Calculated properties

crystal & space group & system & functional & longitudinal elastic constant c$_l$ (input to AMSET) [GPa] \\
\hline
Ga2Te3 & I-42d & temperature: 600, bands: hse06, carriers: holes, doping: 19 & strained cells' stresses (r²SCAN+rVV10) & 63 \\
Cd$_5$OS$_4$ & #119 & - & strained cells' stresses (r²SCAN) & 89 \\
Ag$_2$GeTe$_3$ & #36 & temperature: 600, bands: hse06, carriers: holes, doping: 19 & strained cells' stresses (r²SCAN+rVV10) & 64 \\
ordered Mg$_{0.75}$Cd$_{0.25}$Sb & #4 & temperature: 300, bands: hse06, carriers: electrons, doping: 19 & strained cells' stresses (r²SCAN+rVV10) & 71 \\
RbCuHfS3 & Cmcm & temperature: 900, bands: hse06, carriers: electrons, doping: 19 & strained cells' stresses (r²SCAN) & 85 \\
HgS & #62 & temperature: 900, bands: hse06, carriers: electrons, doping: 19 & strained cells' stresses (r²SCAN+rVV10) & 43 \\
PbZnTe2 & R3m & temperature: 600, bands: hse06, carriers: holes, doping: 19 & strained cells' stresses (r²SCAN+rVV10) & 61 \\
GeSb$_2$Te & #160 & temperature: 600, bands: hse06, carriers: electrons, doping: 19 & strained cells' stresses (r²SCAN) & 38 \\
Cu$_3$AuO$_2$ & #166 & temperature: 900, bands: hse06, carriers: electrons, doping: 19 & strained cells' stresses (r²SCAN+U) & 123 \\
NaAgSb2 & Pna21 & temperature: 900, bands: hse06, carriers: electrons, doping: 19 & strained cells' stresses (r²SCAN) & 67 \\
ordered Sn$_{0.5}$Ge$_{0.5}$Te & #160 & temperature: 900, bands: hse06, carriers: electrons, doping: 19 & strained cells' stresses (r²SCAN+rVV10) & 68 \\
Mg$_3$MoO$_6$ & #146 & - & strained cells' stresses (r²SCAN) & 256 \\
MgSb$_2$ & #98 & temperature: 600, bands: hse06, carriers: holes, doping: 19 & strained cells' stresses (r²SCAN+rVV10) & 53 \\
CdI & #194 & temperature: 600, bands: hse06, carriers: holes, doping: 19 & strained cells' stresses (r²SCAN+rVV10) & 27 \\
Ca7Ge2Bi2 & R-3m & temperature: 900, bands: hse06, carriers: holes, doping: 19 & strained cells' stresses (r²SCAN) & 63 \\
monoclinic ZnAs$_2$ & - & - & strained cells' stresses (r²SCAN) & 107 \\
ordered Mg$_{0.5}$Cd$_{0.5}$Sb$_2$ & #22 & temperature: 600, bands: hse06, carriers: holes, doping: 19 & strained cells' stresses (r²SCAN+rVV10) & 56 \\
ordered Cu$_3$Ta$_{0.5}$Nb$_{0.5}$Te$_4$ & #216 & temperature: 900, bands: hse06, carriers: electrons, doping: 19 & strained cells' stresses (r²SCAN) & 65 \\
YScTe2Se2 & P-1 & temperature: 600, bands: hse06, carriers: electrons, doping: 19 & strained cells' stresses (r²SCAN) & 74 \\
Cu$_3$Au$_3$Nb$_2$Se$_8$ & #16 & - & strained cells' stresses (r²SCAN) & 64 \\
Cu2GeO3 & Cmc21 & temperature: 600, bands: hse06, carriers: holes, doping: 19 & strained cells' stresses (r²SCAN+U) & 64 \\
TiFeRhAl & #216 & temperature: 300, bands: hse06, carriers: electrons, doping: 19 & strained cells' stresses (r²SCAN) & 392 \\
HfI$_2$ & #194 & temperature: 600, bands: hse06, carriers: electrons, doping: 19 & strained cells' stresses (r²SCAN+D4) & 53 \\
zinc-blende Sn$_{0.5}$Si$_{0.5}$ & - & temperature: 600, bands: hse06, carriers: electrons, doping: 19 & strained cells' stresses (r²SCAN) & 120 \\
BaCu$_2$SnTe$_2$Se$_2$ & #152 & temperature: 600, bands: hse06, carriers: electrons, doping: 19 & strained cells' stresses (r²SCAN+rVV10) & 71 \\
LuAgMgTe$_3$ & #160 & temperature: 600, bands: hse06, carriers: electrons, doping: 19 & strained cells' stresses (r²SCAN) & 63 \\
CuAuGaAlTe$_4$ & #82 & temperature: 900, bands: hse06, carriers: holes, doping: 19 & strained cells' stresses (r²SCAN) & 87 \\
Sr$_2$MgBi$_2$ & #36 & temperature: 600, bands: hse06, carriers: holes, doping: 19 & strained cells' stresses (r²SCAN+rVV10) & 56 \\
Sc$_3$InO$_6$ & #146 & temperature: 900, carriers: electrons, doping: 19 & DFT (r2SCAN) & 295 \\
Th3P4-type Th$_3$Sb$_4$ & - & temperature: 600, bands: hse06, carriers: electrons, doping: 19 & strained cells' stresses (r²SCAN) & 141 \\
ZrSnTe$_3$ & #148 & - & strained cells' stresses (r²SCAN+rVV10) & 60 \\
Ag$_3$TaTe$_4$ & #215 & temperature: 600, bands: hse06, carriers: electrons, doping: 19 & strained cells' stresses (r²SCAN+rVV10) & 36 \\